Simulation summary

| Formula | Space group | System | Method | Result |
|---|---|---|---|---|
| β-trisilicon tetranitride | No. 176 | Nb<sub>Si</sub>, charge -1, spin 1, about Cs symmetry, nucleus: Si with 4 N at 1.67 to 1.76 Å, 3.02 Å from the atom with the most spin, mean of 2 alike | DFT-HSE06 | net unpaired spin inside the atomic Voronoi polyhedron 0.034 electrons; local s-channel spin population (PAW-sphere projection) 0.002 electrons; net p-electron spin within the atom's projector augmented-wave sphere 0.004 electrons; d-orbital spin population in the atom's PAW sphere 0.007 electrons |
| A-lanthanum sesquioxide | - | Sr<sub>La</sub>–Vac<sub>O</sub> pair, charge 0, spin 1/2, on the O site with 6 La at a mean 2.73 Å, about Cs symmetry, nucleus: La with 7 O at 2.36 to 2.72 Å, 6.18 Å from the atom with the most spin | DFT-HSE06 | net unpaired spin inside the atomic Voronoi polyhedron 0.001 electrons |